When Cl on C's site next to Sc on Si's site in 4H-SiC in P63mc (in its lowest form at each charge) is calculated with DFT-HSE06 (remark: not checked against measurements), the lowest principal value of the defect elastic dipole, q = +2, Fermi energy at the valence-band maximum (expansion positive) is 7.3 eV, the intermediate principal value of the elastic dipole tensor (positive = expansive) for charge state +2, Fermi level at the VBM is 36.3 eV and the largest eigenvalue of the defect force-dipole tensor at charge +2, with the Fermi level at the valence band edge (positive when the defect expands the lattice) is 36.3 eV.
We ran DD-r²SCAN on the nitrogen–selenium complex (N_Si–Se_Si) in silicon (in its lowest form at each charge) and found that its lowest principal elastic dipole moment at charge 0 (positive sign: defect expands the lattice) is -17.3 eV, its intermediate principal elastic dipole component, charge 0 (sign convention: positive = expansive) is -17.3 eV and its largest eigenvalue of the defect force-dipole tensor at charge 0 (positive when the defect expands the lattice) is 1.6 eV.
When the lanthanum–lanthanum complex (La_Hf–La_Zr) in HZO in Pc, No. 7 (an ordered alloy, in its lowest form at each charge) is calculated with DD-r²SCAN (remark: the pair may not be bound; not checked against measurements), the lowest principal value of the defect elastic dipole, q = -2, Fermi energy at the valence-band maximum (expansion positive) is 33.3 eV, the intermediate principal value of the elastic dipole tensor (positive = expansive) for charge state -2, Fermi level at the VBM is 39.0 eV and the largest eigenvalue of the defect force-dipole tensor at charge -2, with the Fermi level at the valence band edge (positive when the defect expands the lattice) is 53.8 eV.
When the beryllium–iron complex (Be_Ga–Fe_Ga) in monoclinic gallium oxide (in its lowest form at each charge) is calculated with DFT-HSE06 (remark: the supercell may bias an open shell's anisotropy; not checked against measurements), the lowest principal value of the defect elastic dipole, q = +1, Fermi energy at the valence-band maximum (expansion positive) is -14.5 eV, the intermediate principal value of the elastic dipole tensor (positive = expansive) for charge state +1, Fermi level at the VBM is -11.5 eV and the largest eigenvalue of the defect force-dipole tensor at charge +1, with the Fermi level at the valence band edge (positive when the defect expands the lattice) is -1.7 eV.